DFT results

When C20H24N2O6 (P-1, no. 2) is calculated with r²SCAN+rVV10, the E(VB) − E(VB−1) is 0.19 eV.
We ran DFT (r2SCAN) on AuGe12Si16P3 (P1, no. 1) and found that its E(VB) − E(VB−1) is 0.03 eV.
We ran DFT (r2SCAN) on Ti3GeO8 (C222, no. 21) and found that its E(VB) − E(VB−1) is 0.12 eV.
We ran r²SCAN+rVV10 on Pb3GeBr8 (R-3m) and found that its E(VB) − E(VB−1) is 0.28 eV.
When Cd2SnCl8 (I-42m, no. 121) is calculated with r²SCAN+rVV10, the E(VB) − E(VB−1) is 0.00 eV.
We ran r²SCAN+rVV10 on Sb3SeBr4Cl3 (P3m1, no. 156) and found that its E(VB) − E(VB−1) is 0.19 eV.
When CdV2O6 (C2/m) is calculated with DFT (r2SCAN), the E(VB) − E(VB−1) is 0.05 eV.
We ran r²SCAN+rVV10 on CaMgBiI (R-3m, no. 166) and found that its E(VB) − E(VB−1) is 0.00 eV.
We ran r²SCAN+rVV10 on grumiplucite (Bi2HgS4) and found that its E(VB) − E(VB−1) is 0.02 eV.
We ran DFT (r2SCAN) on Fr2K4Zn2O5 (C2/m, no. 12) and found that its E(VB) − E(VB−1) is 0.13 eV.
When potassium lutetium sulfide (KLuS2) (R-3m, no. 166) is calculated with DFT (r2SCAN), the E(VB) − E(VB−1) is 0.00 eV.
When BaBe2Cl6 (C2/c, no. 15) is calculated with r²SCAN+rVV10, the E(VB) − E(VB−1) is 0.13 eV.
We ran DFT (r2SCAN) on MgHF (Pmn2_1, no. 31) and found that its E(VB) − E(VB−1) is 1.98 eV.
When double perovskite Ba2DyTaO6 (Fm-3m, no. 225) is calculated with DFT (r2SCAN), the E(VB) − E(VB−1) is 0.00 eV.
When CuNbF6 (R-3, no. 148) is calculated with DFT (r2SCAN), the E(VB) − E(VB−1) is 0.00 eV.
We ran DFT (r2SCAN) on LaInS3 (P2_1/m, no. 11) and found that its E(VB) − E(VB−1) is 0.27 eV.